Calculated properties

Compound  Space group  System  Theory  Result
trigonal ordered AlAs$_{0.5}$P$_{0.5}$  P3m1  +3% biaxial strain in the (10-10) plane, other dimensions held  GFN1-xTB (tight binding)  total energy per atom referenced to zero strain 17.90 meV/atom; mean biaxial stress (tension positive) 4.077 GPa
orthorhombic Mg$_{2}$CrMoO$_{8}$  Amm2  -2.25% uniaxial strain along [100]  LDA+U  total energy per atom referenced to zero strain 1.650 meV/atom; longitudinal stress in uniaxial tension (+) or compression (−) -1.956 GPa
MnCoNi2  Pmmm  +1% uniaxial strain along [100], other dimensions held  MEAM (force field)  total energy per atom referenced to zero strain 1.014 meV/atom; longitudinal stress in uniaxial tension (+) or compression (−) 2.827 GPa
WMoS2Se2  P-3m1  +0.5% uniaxial strain along [1-100]  PBE+D3(BJ)  total energy per atom referenced to zero strain 0.259 meV/atom; longitudinal stress in uniaxial tension (+) or compression (−) 1.014 GPa